Simulation summary

formula & functional & remark & distance to the nearest Cl atom (at the easiest hop's saddle) [Å] & height above the clean surface's outermost atom (at the easiest hop's saddle) [Å] & Bader charge (at the easiest hop's saddle) [e] & magnitude of its Hirshfeld spin moment (at the easiest hop's saddle) [μB] \\
\hline
lone Pb atom adsorbed on Cl-covered Si(100)-2×1 (two Cl per dimer, one on each Si atom) & r2SCAN+rVV10 & may depend on the cell and k-mesh & 2.76 & 1.55 & 0.70 & 0.88 \\